{"formula": "tetragonal Ta₅W₄Ru", "sg": "P4/mmm", "xc": "hybrid DFT (HSE06)", "remark": "doubtful: it includes the strain energy of another functional's geometry", "E_f [eV per atom]": -0.23}
{"formula": "Y₂PtAs₂", "case": "slab model of the (112̄0) surface, about 8 Å thick (on the ordered crystal's own axes), with Pd for the outermost Pt", "xc": "hybrid DFT (HSE06)", "calculated bandgap [eV]": 0.46}
{"formula": "hexagonal WMoSe₃Te", "sg": "P6̄m2", "case": "Se_{W}⁰, 48-atom cell", "xc": "hybrid DFT (HSE06)", "calculated largest spacing between adjacent energy levels near the Fermi level [eV]": 0.347, "calculated energy of the lowest unoccupied state relative to the highest occupied state [eV]": 0.317}
{"formula": "triclinic In₇GaSe₆S₂", "sg": "P1", "case": "Gaᵢ⁰, 32-atom cell", "xc": "HSE06+D3(BJ)", "calculated largest spacing between adjacent energy levels near the Fermi level [eV]": 1.355, "calculated energy of the lowest unoccupied state relative to the highest occupied state [eV]": 0.000}
{"formula": "GaAl5", "sg": "P-6m2", "case": "(11-20) surface, 4.3 Å film", "xc": "HISS+SOC", "remark": "doubtful", "work function [eV]": 4.29}
{"formula": "Pd₄Au₅", "case": "slab model of the (100) surface, about 8 Å thick ({110} on the underlying cubic axes)", "xc": "DFT (r2SCAN)", "work function [eV]": 4.98}
{"formula": "tetragonal Ir₈Al₇Co", "sg": "I4/mmm", "case": "close pair", "xc": "hybrid DFT (HSE06)", "density of electronic states g(E) within roughly 0.4 eV on either side of the Fermi level [states/eV per atom]": 0.088, "DOS spin polarization near E_F [%]": 8.21, "total spin moment per cell [μB]": 5.533, "maximum atom-resolved spin moment [μB]": 2.386}
{"formula": "(110)-oriented tetragonal Sr₃MgIn₂ surface", "sg": "P4/mmm", "case": "8.6 Å film", "xc": "DFT (r2SCAN)", "density of electronic states g(E) within roughly 0.2 eV on either side of the Fermi level [states/eV per atom]": 0.944}
{"formula": "tetragonal In₂PSb", "sg": "I4̄2d", "xc": "DFT (r2SCAN)", "average volume per atom [Å³ per atom]": 30.1}
{"formula": "Mg4ZnSn3", "sg": "P4/mmm", "case": "(110) surface, 9.1 Å film", "xc": "rev-vdW-DF2", "work function [eV]": 4.00}
{"formula": "tetragonal Tm₂Au₂In", "sg": "P4/mbm", "xc": "hybrid DFT (HSE06)", "calculated bandgap [eV]": 0.00}
{"formula": "hexagonal BaPt₃Ni₂", "sg": "P6/mmm", "case": "v_{Ba}⁰, 36-atom cell", "xc": "DFT (PBEsol)", "density of electronic states g(E) within roughly 0.4 eV on either side of the Fermi level [states/eV per atom]": 1.205}